DFT results

When one CO2 molecule in low-density amorphous SiO₂ is calculated with PBE0-D3(BJ) on r2SCAN+rVV10 geometries (remark: not checked against measurements; the glass is a bond-switching model), the median over 5 cells of the minimum solution energy (relative to the free gas, negative if bound) is -0.40 eV.
We ran r2SCAN on r2SCAN+rVV10 geometries on one N2 molecule in methylated silica glass (SiCOH) with three Si atoms for every two methyl groups (simulation cell Si₂₇C₁₈O₄₅H₅₄) (remark: not checked against measurements; the glass is a bond-switching model) and found that its median over 5 cells of the minimum solution energy (relative to the free gas, negative if bound) is -0.04 eV.